Computed values

free-standing HfO2 slab (parent phase: polar orthorhombic Pca21, orientation: (111), cation layers: 6), polar axis [001], (1×2) surface cell of 90 Å² with 2 × (OH⁻ adsorbed on the P+ surface, H⁺ on the P− surface) and 2 La_Hf + 1 V_O, dopants at the slab center by LDA on r2SCAN+rVV10 geometries (remark: not checked against measurements) -> La solution energy with hexagonal La2O3 as reactant and monoclinic HfO2 as product 0.548 eV per La
freestanding anatase-phase (I41/amd) TiO2 nanosheet with (101) faces and 6 cation layers, 2×1 cell, bare, 1 La on Ti sites and 1 F on O sites per 39 Å² cell, dopants in the outermost cation layer by PBEsol on r2SCAN+rVV10 geometries (remark: not checked against measurements) -> solution energy (taking up hexagonal La2O3 and HF and giving off rutile TiO2 and H2O) -0.689 eV per La, ΔE_vac(doped) − ΔE_vac(undoped) with ΔE_vac taken as dopant-side face minus far face -1.93 eV
free-standing ZrO2 slab (parent phase: polar orthorhombic Pca21, orientation: (001), cation layers: 6), polar axis [001], (1×2) surface cell of 53 Å² with 2 × (OH⁻ adsorbed on the P+ surface, H⁺ on the P− surface) and 2 La_Zr + 1 V_O, dopants at the slab center by r2SCAN on r2SCAN+rVV10 geometries (remark: not checked against measurements; the doped film is only metastable; includes a rearrangement of a face) -> La solution energy with hexagonal La2O3 as reactant and monoclinic ZrO2 as product 0.096 eV per La
substrate-free Hf0.5Zr0.5O2 film 6 cation layers thick, cut parallel to the (101) plane of the tetragonal P42/nmc crystal, indexed on a 3.6 × 3.6 × 5.2 Å cell, Hf and Zr in alternate planes, 1×2 cell, bare, doped with 2 La for Hf and 1 O vacancy per 90 Å² cell, dopants in the second cation layer at the face with the lower vacuum level before doping by LDA on r2SCAN+rVV10 geometries (remark: not checked against measurements) -> La solution energy with hexagonal La2O3 as reactant and monoclinic HfO2 as product -0.485 eV per La, doping-induced change in the vacuum-level step (face with the higher undoped vacuum level minus face with the lower) 0.77 eV
free-standing wurtzite (P6_3mc) AlN(10-10) slab with 6 cation layers, unpassivated slab, 3×2 in-plane supercell, 1 La in place of Al per 92 Å², dopants mid-slab by LDA on r2SCAN+rVV10 geometries (remark: not checked against measurements) -> solution energy (taking up rock-salt LaN and giving off wurtzite AlN) 2.563 eV per La, absolute change in vacuum-level offset upon doping 0.11 eV